According to RPBE//rev-vdW-DF2, the reaction HCOOH* → COOH* + H* on Rh(111) precovered with 2.5 Me-amd per nm² (1.57 nm² cell, Me-amd: N,N'-dimethylacetamidinate) (remark: the barrier may be too high, as the path starts above the reactants' lowest state; any barrier to entering the layer is left out) has a TS energy vs. gas-phase reactant of 0.71 eV.
According to RPBE//rev-vdW-DF2, the reaction Mo(CH2CHCH2)4* → Mo(CH2CHCH2)3(CH2CHCH)* + H* on Mo(110) precovered with 11.4 O per nm² (1.75 nm² cell) (remark: the layer has a lower arrangement that the search missed; the layer rearranges into a higher form than its reference, and a lower one may exist; a lower path may have been missed) has a TS energy vs. gas-phase reactant of 2.49 eV.
According to optB88-vdW//rev-vdW-DF2, the reaction Co(acac)2* → Co(acac)* + acac* on Co/Si-terminated CoSi(100) precovered with 3.8 I per nm² (1.56 nm² cell, acac: acetylacetonate) (remark: the same calculation in rev-vdW-DF2 missed its lab check on clean surfaces' barriers; the surface itself rearranges; the search may have missed a lower arrangement of the layer; a lower path may have been missed; only an estimate, as no saddle converged) has a TS energy vs. gas-phase reactant of -1.93 eV.
According to RPBE//rev-vdW-DF2, the reaction CH₃CH₂I* → CH₂CH₂I* + H* on Ru(0001) precovered with 1.3 hfac per nm² (1.59 nm² cell, hfac: hexafluoroacetylacetonate) (remark: any barrier to entering the layer is left out; a reactant or product has no intact minimum; further bonds break past the saddle) has a TS energy vs. gas-phase reactant of -0.33 eV.
According to r2SCAN+rVV10//rev-vdW-DF2, the cleavage of HI* to H* + I* on Ir(111) with a preadsorbed Cl adlayer of areal density 7.8 nm⁻² (1.03 nm² of surface per periodic cell) (remark: the same calculation in rev-vdW-DF2 missed its lab check on clean surfaces' barriers; the search may have missed a lower arrangement of the layer; any barrier to entering the layer is left out) has a TS energy vs. gas-phase reactant of -0.20 eV.
According to rev-vdW-DF2, the reaction Pt(CH3)2(CO)2* → Pt(CH3)(CO)2* + CH3* on Si-terminated PtSi(011) (axes b < a < c) precovered with 17.7 Pt per nm² (1.58 nm² cell) (remark: this method missed its lab check on clean surfaces' barriers) has a TS energy vs. gas-phase reactant of -1.99 eV.
At the optB88-vdW//rev-vdW-DF2 level, loss of SiH₃ from adsorbed SiH₃N(CH₃)₂, giving N(CH₃)₂* and SiH₃*, on Si-terminated TaSi₂(101̄2) already carrying 7.9 CH₃O per nm² (1.53 nm² of surface per periodic cell) (remark: the same calculation in rev-vdW-DF2 missed its lab check on clean surfaces' barriers; the layer has a lower arrangement that the search missed; the surface itself rearranges; counts from the reactant's rearranged layer; the top may be too high, as its layer is in a higher form than the reactant's; the search may have missed a lower arrangement of the layer; may include a further rebuilding of the surface; only an estimate, as no saddle converged) shows a TS energy vs. gas-phase reactant of 1.13 eV.
According to optB88-vdW//rev-vdW-DF2, the reaction Ni(iPr-amd)2* → Ni(CH3CH(CH2)NC(CH3)NCH(CH3)CH3)(iPr-amd)* + H* on Al/Ni-terminated NiAl(110) precovered with 1.8 CH3CH(CH2)CH3 per nm² (1.64 nm² cell, iPr-amd: N,N'-diisopropylacetamidinate) (remark: the same calculation in rev-vdW-DF2 missed its lab check on clean surfaces' barriers; any barrier to entering the layer is left out) has a TS energy vs. gas-phase reactant of -1.12 eV.
According to optB88-vdW//rev-vdW-DF2, the reaction Cu(dmap)2* → Cu(dmap)* + dmap* on Al-terminated θ-CuAl2(001) precovered with 5.5 C2H5 per nm² (1.83 nm² cell, dmap: 1-dimethylamino-2-propoxide) (remark: the same calculation in rev-vdW-DF2 missed its lab check on clean surfaces' barriers; the surface itself rearranges; the layer rearranges into a higher form than its reference, and a lower one may exist; any barrier to entering the layer is left out) has a TS energy vs. gas-phase reactant of -0.76 eV.